| crystal | space group | case | functional | first-shell Mg bond distance (max.) [Å] | out-of-plane strain normal to (001) [%] |
|---|---|---|---|---|---|
| MgGeO3 | C2/m, monoclinic | biaxial ε_∥ = +2%, (001) plane | GGA-PBEsol | 2.201 | -0.779 |